| Formula | Case | Method | Remark | net Ir atom uptake per ALD cycle at 300 °C [atoms/nm²] |
|---|---|---|---|---|
| thermal Ir ALD on Ir(211) with CpIr(C2H4)2 as the precursor and NH$_{3}$ as the co-reactant | doses: 10 Pa for 2 s then 100 Pa for 10 s, with 5 s purges | a mean-field microkinetic model on RPBE//rev-vdW-DF2 (worse than guessing on published processes) | this model missed its lab check; every site acts as a step edge in the model; the precursor already loosens a ligand as it lands; the model has no sink for the precursor's carbon, so any that stays limits growth; no growth of Ir, with solid C favoured; that may be false, as this functional puts deposition too far uphill; a gap in growth may be false, as a full layer can jam in the model | 0.0075 |